Calculated properties

Q: What does HSE06 give for Te_Br in Cs3Rb3Cl3IBr2 (Cmm2, No. 35) (1 in every 6 substituted)?
A: The computed widest gap near the Fermi level is 2.949 eV, the computed gap between filled and empty levels is 0.941 eV, the net spin moment of the cell is 1 μB and the largest spin moment on one atom is 0.662 μB.

Q: What does SCAN give for Te_Br in Cs2PdBr4 (P4/mmm, No. 123) (1 in every 16 substituted) (remark: doubtful)?
A: The computed widest gap near the Fermi level is 0.530 eV.

Task: estimate the r²SCAN+rVV10 result for In3GaSe2S2 (P3m1) (under -3% of biaxial strain in the (0001) plane).
Answer: computed widest gap near the Fermi level 1.551 eV and computed gap between filled and empty levels 1.551 eV

Task: estimate the revPBE+D3 result for GaAlN2 (Cm, No. 8).
Answer: computed widest gap near the Fermi level 2.896 eV and computed gap between filled and empty levels 2.896 eV

Q: What does HSE06 give for Ga5PAs4 (Cm, No. 8)?
A: The computed widest gap near the Fermi level is 1.625 eV and the computed gap between filled and empty levels is 1.625 eV.
As measured, GaP0.2As0.8 (alloy, F-43m) has a band gap of 1.67 eV (polycrystal, 1e+17 carriers per cm³, 300 K, direct, electroreflectance).

Q: What does PBE0 give for a neutral S vacancy (site 5 of 8) in a sheet of BiIr2NbS8 (36-atom cell)?
A: The computed widest gap near the Fermi level is 1.158 eV and the computed gap between filled and empty levels is 1.158 eV.

Q: What does PBEsol give for SnSi4C5 (R3m, No. 160)?
A: The computed widest gap near the Fermi level is 0.634 eV and the computed gap between filled and empty levels is 0.634 eV.

Task: estimate the mBJ result for H_i⁰ in 1T-HfS2 (27-atom supercell at +3% (0001) epitaxial strain).
Answer: computed widest gap near the Fermi level 1.705 eV and computed gap between filled and empty levels 0.105 eV
As measured, undoped HfS2 (P-3m1) has a band gap of 1.96 eV.

Task: estimate the HSE06 result for a neutral Te vacancy (next to 3 Sb) in a sheet of SnScSbTe4 (28-atom cell) (remark: doubtful: the step to a band edge, which was taken from another method's bands, may not hold here).
Answer: computed widest gap near the Fermi level 0.330 eV

Task: estimate the HSE06 result for Vac_Ta⁰ (site 1 of 3) in Ta3NbO10 (Amm2, No. 38) (supercell of 28 atoms).
Answer: computed widest gap near the Fermi level 0.655 eV, computed gap between filled and empty levels 0.370 eV, net spin moment of the cell 5 μB and largest spin moment on one atom 0.906 μB

Q: What does revPBE give for Sr substituting for Ba in cubic BaSnO3 (Pm-3m) (1 in 8)?
A: The computed widest gap near the Fermi level is 0.696 eV and the computed gap between filled and empty levels is 0.696 eV.
When undoped BaSnO3 (perovskite, Pm-3m) is measured, the band gap is 3.1 eV.

Q: What does rSCAN give for H_i⁰ in willemite-II Si3N4 (supercell of 28 atoms)?
A: The computed widest gap near the Fermi level is 4.570 eV and the computed gap between filled and empty levels is 0.000 eV.
In experiments on undoped Si3N4 (amorphous), the band gap is 5.0 eV (298 K).

Q: What does PBEsol give for Hg_Ga in CuPt-ordered GaAlAs2 (R3m, No. 160) (1 in every 7 substituted)?
A: The computed widest gap near the Fermi level is 0.725 eV and the computed gap between filled and empty levels is 0.000 eV.

Q: What does r²SCANh give for La_Y (site 1 of 2) in YScInN3 (P3m1, No. 156) (1 in every 6 substituted) (remark: doubtful: the step to a band edge, which was taken from another method's bands, may not hold here)?
A: The computed widest gap near the Fermi level is 1.968 eV and the computed gap between filled and empty levels is 1.968 eV.

Q: What does HSE06@PBE give for InAl2P3 (Imm2, No. 44)?
A: The computed widest gap near the Fermi level is 2.213 eV and the computed gap between filled and empty levels is 2.213 eV.

Q: What does LDA give for Se_S (site 1 of 3) in Pb3Sn2S5 (C2/m, No. 12) (1 in every 15 substituted) (remark: doubtful: the cells may differ in a second way, such as a distortion that only some of them made, so their differences needn't come from the stated change)?
A: The computed widest gap near the Fermi level is 0.578 eV and the computed gap between filled and empty levels is 0.578 eV.